Simulation summary

When Mg4Pd2Ag3 (space group P-3m1, no. 164) is calculated with EAM (force field), the volume is 18.7 Å³/atom.

We ran HSE03 on the (11-20) Mg2Pd3Sn surface (space group P-3m1, no. 164) (11.3 Å thick film) and found that its density of states within about 0.2 eV of the Fermi level is 0.337 states/eV per atom.